[r²SCAN] BaAlSi [P-6m2]: zz component of the Ba electric-field-gradient tensor in its principal axis system = -1.34 ×10²¹ V/m², barium electric field gradient (EFG) asymmetry parameter = 0.00, Ba NQCC (absolute value) = 7.62 MHz, Ba NQR frequency ν_NQR (highest line) = 3.81 MHz, zz component of the Al electric-field-gradient tensor in its principal axis system = 0.48 ×10²¹ V/m², aluminum electric field gradient (EFG) asymmetry parameter = 0.00